At the r2SCAN on HSE06 geometries level, the (Zn_Al–F_O) defect complex in corundum (alumina) (charge +1, spin 1/2, about C1 symmetry, nucleus: Zn with 4 O at 1.88 to 2.17 Å, part of the defect, 2.4 Å from the atom with the most spin) shows a quadrupole coupling eQVzz/h of ⁶⁷Zn of 35.4 MHz and a net spin on the atom (in its Voronoi cell) of 0.049 electrons.
According to DD-PBE0 on HSE06 geometries, the (Zn_Ga–S_O) defect complex in β-gallium oxide (charge 0, spin 1/2, on the Ga site with 4 O at a mean 1.84 Å and the O site with 3 Ga at a mean 1.91 Å, about Cs symmetry, nucleus: Zn with 3 O at 1.87 to 1.89 Å and 1 S at 2.31 Å, part of the defect, 2.31 Å from the atom with the most spin) (remark: this charge is never the stable one) has a quadrupole coupling eQVzz/h of ⁶⁷Zn of 42.9 MHz and a net spin on the atom (in its Voronoi cell) of 0.021 electrons.
At the DD-PBE0 on HSE06 geometries level, the point defect Mo_Zn in B4 zinc oxide (charge +2, spin 1, about C3v symmetry, nucleus: Zn with 4 O at 1.96 to 2.03 Å, 3.45 Å from the atom with the most spin, mean of 3 alike) shows a quadrupole coupling eQVzz/h of ⁶⁷Zn of 7.76 MHz and a net spin on the atom (in its Voronoi cell) of 0.005 electrons.
At the PBEsol on HSE06 geometries level, the (W_In–N_O) defect complex in IGZO (P2/m, #10) (Ga and Zn ordered in rows, charge +1, spin 1/2, on the In site with 6 O at a mean 2.19 Å and the O site with 1 Ga and 3 In at a mean 2.15 Å, about Cs symmetry, nucleus: Zn with 4 O at 1.96 to 2.02 Å, 3.64 Å from the atom with the most spin, mean of 2 alike) (remark: sensitive to the k-mesh) shows a quadrupole coupling eQVzz/h of ⁶⁷Zn of 5.33 MHz and a net spin on the atom (in its Voronoi cell) of 0.001 electrons.
At the hybrid DFT (HSE06) level, the (Coᵢ–Zn_Si) defect complex in diamond cubic silicon (Fd-3m, #227) (charge 0, spin 1/2, about Cs symmetry, nucleus: Zn with 4 Si at 2.29 to 2.60 Å and 1 Co at 2.40 Å, part of the defect, 2.4 Å from the atom with the most spin) (remark: the ground state is unsure; may be spin-contaminated; the sign means little, as η is near 1) shows a quadrupole coupling eQVzz/h of ⁶⁷Zn of 39.3 MHz and a field-gradient asymmetry η of 0.93.
At the hybrid DFT (HSE06) level, the (Hᵢ–Zn_Al) defect complex in 2H-aluminum nitride (charge +1, spin 1/2, about Cs symmetry, nucleus: Zn with 1 H at 1.85 Å, 3 N at 1.89 to 2.04 Å and 2 Al at 2.62 to 2.63 Å, part of the defect, 2.04 Å from the atom with the most spin) shows a quadrupole coupling eQVzz/h of ⁶⁷Zn of -48.7 MHz, a field-gradient asymmetry η of 0.64, a net spin on the atom (in its Voronoi cell) of 0.054 electrons, a net s spin on the atom (in its PAW sphere) of -0.018 electrons, a net p spin on the atom (in its PAW sphere) of 0.028 electrons and a net d spin on the atom (in its PAW sphere) of 0.052 electrons.
According to DD-PBE0 on HSE06 geometries, the (Zn_Ga–Ga_As) defect complex in ZB gallium arsenide (charge 0, spin 1/2, about Cs symmetry, nucleus: Zn with 3 As at 2.39 to 2.40 Å, part of the defect, 3.13 Å from the atom with the most spin) (remark: probably depends on the cell's size) has a quadrupole coupling eQVzz/h of ⁶⁷Zn of 51.9 MHz and a net spin on the atom (in its Voronoi cell) of 0.004 electrons.
According to DD-PBE0 on HSE06 geometries, the (Zn_In–Sn_In) defect complex in bixbyite indium oxide (charge +1, spin 1/2, on the In site with 6 O at a mean 2.19 Å and the In site with 6 O at a mean 2.19 Å, about C1 symmetry, nucleus: Zn with 4 O at 2.01 to 2.15 Å, part of the defect, 2.63 Å from the atom with the most spin) (remark: a lower, rearranged state exists; the sign means little, as η is near 1) has a quadrupole coupling eQVzz/h of ⁶⁷Zn of -9.78 MHz.
At the r2SCAN on HSE06 geometries level, the point defect Zn_Y in cubic yttrium oxide (Ia-3, #206) (charge +1, spin 1, on the Y site with 6 O at a mean 2.28 Å, about C2 symmetry, nucleus: Zn with 4 O at 2.00 to 2.17 Å, part of the defect, 2.8 Å from the atom with the most spin) (remark: a lower, rearranged state exists) shows a quadrupole coupling eQVzz/h of ⁶⁷Zn of -9.35 MHz and a net spin on the atom (in its Voronoi cell) of 0.002 electrons.
According to DD-PBE0 on HSE06 geometries, the point defect Zn_La in hexagonal lanthanum oxide (charge +1, spin 1, about Cs symmetry, nucleus: Zn with 4 O at 2.00 to 2.09 Å, part of the defect, 3.34 Å from the atom with the most spin) (remark: a lower, rearranged state exists) has a quadrupole coupling eQVzz/h of ⁶⁷Zn of 21.7 MHz and a net spin on the atom (in its Voronoi cell) of -0.005 electrons.
At the PBEsol on HSE06 geometries level, the (Zn_Ga–B_Ga) defect complex in wurtzite gallium nitride (P6₃mc, #186) (charge 0, spin 1/2, about C1 symmetry, nucleus: Zn with 4 N at 2.01 to 2.14 Å, part of the defect, 3.83 Å from the atom with the most spin) shows a quadrupole coupling eQVzz/h of ⁶⁷Zn of 11.5 MHz and a net spin on the atom (in its Voronoi cell) of 0.004 electrons.
According to r2SCAN on HSE06 geometries, a Zn atom occupying a B lattice site in c-boron nitride (charge 0, spin 1/2, about C3v symmetry, nucleus: Zn with 4 N at 1.80 to 1.86 Å, part of the defect, 1.86 Å from the atom with the most spin) has a quadrupole coupling eQVzz/h of ⁶⁷Zn of 49.7 MHz and a net spin on the atom (in its Voronoi cell) of 0.089 electrons.